HISS run on Au5Sn (space group R32) (remark: doubtful: the k-mesh, or the interpolation on it, may be too coarse) finished: density of states within about 0.4 eV of the Fermi level = 0.206 states/eV per atom
MGGAC run on PtNi₂Cu₃Al₆ (space group P4mm, tetragonal), Ag replacing Ni (site 1 of 2), 1 in 8 finished: density of states within about 0.4 eV of the Fermi level = 0.224 states/eV per atom
DFT-PBEsol run on Y2Ir4NiGa3 (space group C222), Zn substituting for Ga (4-fold site), 1 in 9 finished: density of states within about 0.4 eV of the Fermi level = 0.656 states/eV per atom
DFT-r2SCAN run on SrCa₃Pt (space group Pm3̄m, cubic), neutral Sr on the Ca site, 40-atom cell finished: density of states within about 0.4 eV of the Fermi level = 0.650 states/eV per atom
DFT-PBEsol run on ScTiIrNi (space group F4̄3m, cubic) finished: density of states within about 0.4 eV of the Fermi level = 0.883 states/eV per atom
DFT-r2SCAN run on LuPd2Si2 (space group I4/mmm), neutral Pd vacancy, 25-atom cell finished: density of states within about 0.4 eV of the Fermi level = 0.434 states/eV per atom
DFT-PBEsol run on Ca₄Co₃NiO₄ (space group Fmmm, orthorhombic) finished: density of states within about 0.4 eV of the Fermi level = 0.487 states/eV per atom, spin polarisation near the Fermi level = -80.35 %, largest spin moment on one atom = 1.054 μB, energy of mixing from CaNiO and CaCoO in the P42/mmc structure = 10.10 meV/atom
DFT-PBEsol run on Y₈As₃Te₄Se (space group R3̄m, rhombohedral), neutral As vacancy, 32-atom cell finished: density of states within about 0.4 eV of the Fermi level = 0.434 states/eV per atom
DFT-PBEsol run on TaWMo₂C₄ (space group P3m1, trigonal), neutral C vacancy (next to 6 Mo), 32-atom cell finished: density of states within about 0.4 eV of the Fermi level = 0.368 states/eV per atom
PBEsol+D3(BJ) run on Ca₄AuZn (space group P4/mmm, tetragonal), neutral Ar at an interstitial site, 24-atom cell finished: density of states within about 0.4 eV of the Fermi level = 0.764 states/eV per atom
DFT-r2SCAN run on Ta₇Ir (space group Pm3̄, cubic), neutral Ta vacancy (12-fold site), 32-atom cell finished: density of states within about 0.4 eV of the Fermi level = 0.781 states/eV per atom
WC run on GeP2 (space group Pa-3) finished: density of states within about 0.4 eV of the Fermi level = 0.282 states/eV per atom
DFT-r2SCAN run on BaCrNiAs₂ (space group I4̄m2, tetragonal), neutral As vacancy, 25-atom cell (remark: doubtful) finished: density of states within about 0.4 eV of the Fermi level = 0.457 states/eV per atom, spin polarisation near the Fermi level = 69.87 %, net spin moment of the cell = 13 μB, largest spin moment on one atom = 3.468 μB
revTPSS run on L12 Ni₃Ge, Ga replacing Ge, 25% Ga finished: density of states within about 0.4 eV of the Fermi level = 0.815 states/eV per atom
DFT-PBEsol run on La₂Ni₃ZnSi₄ (space group P4̄m2, tetragonal) finished: density of states within about 0.4 eV of the Fermi level = 0.438 states/eV per atom
rVV10 run on TaMo3Se6Te2 (space group P3m1), Sc substituting for Mo (site 2 of 3), 1 in 9 finished: density of states within about 0.4 eV of the Fermi level = 0.417 states/eV per atom, spin polarisation near the Fermi level = -0.56 %, largest spin moment on one atom = 0.158 μB